Simulation summary

[DFT-PBEsol] chalcopyrite AgGaSe2 [I-42d], -1.2% biaxial strain in the (001) plane: lattice constant a = 5.845 Å, lattice constant c = 11.30 Å, density = 5.774 g/cm³, mean distance to the nearest neighbour = 2.464 Å, shortest distance from Ga to its first shell of neighbours = 2.423 Å, longest distance from Ga to its first shell of neighbours = 2.423 Å [observed: unstrained AgGaSe2 (chalcopyrite, I-42d): a = 5.98 Å (300 K), density 5.7 g/cm³ (298 K)]
[DFT-PBE] BaSnO2S [P4/mmm], at a pressure of 5 GPa: lattice constant a = 4.221 Å, lattice constant c = 4.944 Å, density = 6.035 g/cm³, mean distance to the nearest neighbour = 2.357 Å, shortest distance from O to its first shell of neighbours = 2.110 Å, longest distance from O to its first shell of neighbours = 2.110 Å